Computed values

fcc Cu Σ7 (321)[-111] symmetrical tilt boundary containing Ag, one solute atom per 0.96 nm² / r2SCAN meta-GGA (remark: not checked against measurements) / free-surface segregation energy, ΔE_seg^FS, relative to substitutional solute in bulk Cu, for the lowest-energy site on either fracture surface (negative = segregation favored) -0.84 eV